1. Sc4Ir5Ga (P4/mmm): r²SCAN scandium 3d density of states at the Fermi energy per eV per scandium atom 0.047, iridium 5d density of states at the Fermi energy per eV per iridium atom 0.28, gallium 4s density of states at the Fermi energy per eV per gallium atom 0.028, gallium 4p density of states at the Fermi energy per eV per gallium atom 0.10